Compound & Space group & Case & Method & Isotropic ¹⁴N hyperfine coupling a [MHz] & Axial ¹⁴N hyperfine coupling b (A∥ = a + 2b) [MHz] & Quadrupole coupling eQVzz/h of ¹⁴N [MHz] & Net spin on the atom (in its Voronoi cell) [electrons] \\
\hline
β-Si3N4 & P63/m & N on Si's site, charge -2, spin 1/2, about C1 symmetry, nucleus: N with 2 N at 1.42 to 1.43 Å, part of the defect and with the most spin & DD-PBE0 on HSE06 geometries & 39.2 & 39.6 & 4.81 & 0.659 \\